First-principles data

r2SCAN predicts that Li4US5 (#87) has a m*_DOS (electrons) of 32 m0, an effective density of states in the conduction band at 300 K of 4.6e+21 cm⁻³, an energy separation to the next conduction band of 0.04 eV, a hole effective mass of 1.7 m0, a valence band DOS mass of 6.6 m0 and a VB effective density of states at 300 K of 4.3e+20 cm⁻³. r2SCAN predicts that Hf2ZnSb (#11) has an interband imaginary permittivity ε″ at 0.5 eV of 30, an interband imaginary permittivity ε″ at 0.75 eV of 24, an interband imaginary permittivity ε″ at 1 eV of 20, an interband imaginary permittivity ε″ at 1.25 eV of 20, an interband imaginary permittivity ε″ at 1.5 eV of 19 and an interband imaginary permittivity ε″ at 2 eV of 15. r2SCAN gives Y3RhPt2Zn2Sn (#38) a n(Y 4d) per atom summed over filled states of 2.1, an occupied Y 4d band center relative to the Fermi level of -2.70 eV, a n(Rh 4d) per atom summed over filled states of 8.6, an occupied Rh 4d band center relative to the Fermi level of -2.34 eV, a n(Pt 5d) per atom summed over filled states of 9.1 and an occupied Pt 5d band center relative to the Fermi level of -3.56 eV. r2SCAN gives CeEr3S6 (#11) (remark: 4f levels left out; 4f moments left out) a hydrostatic pressure coefficient of the energy gap of -67.8 meV/GPa, a computed derivative of the band gap with respect to ln V of 5.26 eV, a computed dE_g^dir/d ln V of 5.42 eV, a volume dependence of the magnetic moment, ∂ln m/∂ln V of 0.13 and an inverse volume compressibility of 77.5 GPa.